Calculated properties

AlTaHf in Ima2, No. 46
functional: MACE-MPA-0 (machine-learned potential)
remark: doubtful: it relaxed to a cell whose proportions differ from the given one's by over 8%
ΔH_f: -0.2 eV per atom

Mo2Ti in Cmmm, No. 65
functional: HSE
remark: doubtful: it includes the strain energy of another functional's geometry
ΔH_f: 0.0 eV per atom

ZrWGeSi3 in P4mm
functional: GGA-PBEsol
ΔH_f: -0.4 eV per atom

Zn2Ni3Ca in P6/mmm, No. 191
functional: GGA-PBEsol
ΔH_f: -0.3 eV per atom

Hg2As3P in Pc, No. 7
functional: r²SCAN
ΔH_f: 0.0 eV per atom

CrTa5 in P-3m1, No. 164
functional: HSE
ΔH_f: 0.2 eV per atom

Al3CuZn2Sm6 in Cmmm, No. 65
functional: GGA-PBEsol
ΔH_f: -0.3 eV per atom

bismuth indate in R3c, No. 161
functional: HSE
ΔH_f: -1.4 eV per atom

PtRhCu2 in Cmmm
functional: PET-OMat-S (machine-learned potential)
ΔH_f: 0.0 eV per atom

CAS2 in P-3, No. 147
functional: HSE
ΔH_f: -3.1 eV per atom
measured: CaAl2Si2O8 (P-1): formation enthalpy = -4232.7 kJ/mol (298 K)

AlGa2Y2N5 in R3m, No. 160
functional: r²SCAN
ΔH_f: -1.0 eV per atom

AlRh4Ti5 in P4/mmm, No. 123
functional: SCAN+rVV10
remark: doubtful: it includes the strain energy of another functional's geometry
ΔH_f: -0.8 eV per atom

Sb3AsNb4O16 in P1, No. 1
functional: GGA-PBEsol
ΔH_f: -2.1 eV per atom

PtAgZn6 in P-6m2
functional: PET-OMAD-S (machine-learned potential)
ΔH_f: -0.2 eV per atom

AlZr4SiN2 in P-6m2, No. 187
functional: PET-MAD-S 1.6 (machine-learned potential)
ΔH_f: -1.2 eV per atom

MoVTi2N2 in Imm2, No. 44
functional: DFT-LDA
remark: doubtful: it includes the strain energy of another functional's geometry
ΔH_f: -1.2 eV per atom

Cu2Ni3W in P4/mmm, No. 123
functional: HSE
remark: doubtful: it includes the strain energy of another functional's geometry
ΔH_f: 0.2 eV per atom

SnPt2Se6 in P-3m1
functional: r²SCAN+D3(BJ)+SOC
ΔH_f: -0.4 eV per atom

Al2ZrSi2 in P-3m1, No. 164
functional: LAK
ΔH_f: -0.2 eV per atom

LuRb3BrCl5 in P1, No. 1
functional: HSE
ΔH_f: -2.2 eV per atom

PdSr in R-3m, No. 166
functional: vdW-DF3-opt2
ΔH_f: -0.5 eV per atom

Y3As2Bi in P-3m1, No. 164
functional: PET-OMat-S (machine-learned potential)
ΔH_f: -1.3 eV per atom

Hf2TiS6 in R-3
functional: PET-MAD-S 1.6 (machine-learned potential)
remark: doubtful: it includes the strain energy of another functional's geometry
ΔH_f: -1.7 eV per atom

Sr4PbTeSe4 in I4/m
functional: MS0
remark: doubtful: it includes the strain energy of another functional's geometry
ΔH_f: -1.8 eV per atom